Calculated properties

Crystal; Symmetry; Case; Functional; Result
CdHg3Te4; R3m; (11-20) surface, 11.5 Å film; PBEsol; γ_surf 0.2 J/m2
P2S3 (diphosphorus trisulfide); Pmn21, orthorhombic; two-dimensional crystal, 4 layers; rVV10; theoretical Eg (direct) 2.248 eV